First-principles data

Formula; Symmetry; System; experiment; Method; Remark; Result
Hf3ZrC3N; Pmmm; -; -; MACE-MPA-0 (machine-learned potential); -; lowest optical phonon at the zone centre (negative if imaginary) 111.5 cm⁻¹
ZnTe; P6_3mc; -; ZnTe (zincblende, F-43m): band gap 2.3 eV; HSE06@PBE; -; calculated smallest direct gap 1.937 eV
Ba3ZrSn2O9; Cmmm; -; -; PBEsol; -; mean electron mass 0.29 m_e
ordered Ga0.2Al0.8As; R3m; +3.6% biaxial strain in (0001), no Poisson relaxation; -; PBE; -; "mean distance to the nearest neighbour 2.511 Å; shortest distance from As to its first shell of neighbours 2.505 Å; longest distance from As to its first shell of neighbours 2.561 Å"
MnCoP; P-62m; +2.4% biaxial strain in (0001), no Poisson relaxation; -; PET-OMat-S (machine-learned potential); -; "energy relative to the unstrained cell 15.50 meV/atom; mean in-plane stress, positive in tension 8.970 GPa"
CoS2; Pa-3; -; band gap 0 eV (a metal, no gap); PW91; -; calculated band gap 0.00 eV
TiSiC2; P6_3mc; -; -; PET-OMat-S (machine-learned potential); -; elastic constant C44 57.65 GPa
BaSrTi2O6; Fm-3m; +2.25% shear deformation between [001] and [110]; -; PBE; -; mean electron mass 0.59 m_e
GeSb2Te4; -; 2D sheet; -; HSEsol; doubtful; electron affinity 4.33 eV
AlS; -; 2D sheet; -; HSE06@PBE; -; calculated band gap 2.67 eV
Ba2PbSnO6; Fm-3m; -; -; r2SCAN; -; energy of formation -2.18 eV/atom
NiAs-type MnSb; -; -; ordered moment 3.3 μB (NiAs type, powder, for Mn, 293 K, magnetic form factor extrapolated to zero scattering vector, neutron diffraction); PBE; -; "density of states within about 0.2 eV of the Fermi level 0.605 states/eV per atom; spin polarisation near the Fermi level -6.64 %; largest spin moment on one atom 3.222 μB"
ordered Mg0.5Cd0.5S; R-3m; -; -; HSE06@PBE; -; calculated smallest direct gap 2.514 eV
WNi2Al; Fm-3m; -; -; PBEsol; -; "density 10.89 g/cm³; mean distance to the nearest neighbour 2.533 Å; lattice constant a 5.849 Å; mean distance from the W site to its 8 nearest neighbours 2.533 Å"
HfCoGa5; P4/mmm; -; -; optB86b-vdW; -; calculated band gap 0.00 eV
CaFe2As2; I4/mmm; lattice parameters set to BaFe2As2 values; unstrained CaFe2As2 (I4/mmm): ordered moment 0.8 μB (for Fe); LDA; -; "density of states within about 0.2 eV of the Fermi level 1.208 states/eV per atom; spin polarisation near the Fermi level -27.09 %; largest spin moment on one atom 2.175 μB"
ordered MoSe1.5Te0.5; P3m1; -0.75% isotropic strain within the (0001) plane; -; PBE+D3(BJ); -; volume 20.5 Å³/atom
MgIn2SnO6; P-6m2; -; -; PBE; doubtful; density of states within about 0.2 eV of the Fermi level 0.043 states/eV per atom
Ge2CO6; C2; on the lattice of Si2CO6; -; PBE0@PBE; -; calculated band gap 6.35 eV
TaPtSe4; C2/c; ε_[010] = +0.75%, uniaxial; -; optB88-vdW; -; density of states within about 0.4 eV of the Fermi level 0.501 states/eV per atom
TiGeO4; P-4m2; -; -; PW91; -; calculated band gap 1.89 eV
ScAl3O6; R3; ε_[0001] = +3.6%, uniaxial; -; MACE-MPA-0 (machine-learned potential); without LO-TO splitting; top optical phonon 681 cm-1
GeSi2O6; C2; +0.8% isotropic strain within the (100) plane; -; rigid-ion Morse (force field); -; "energy relative to the unstrained cell 0.343 meV/atom; mean in-plane stress, positive in tension 0.502 GPa"
TiPt6Si6; P6/mmm; under an applied pressure of 10 GPa; -; SCAN; -; calculated band gap 0.00 eV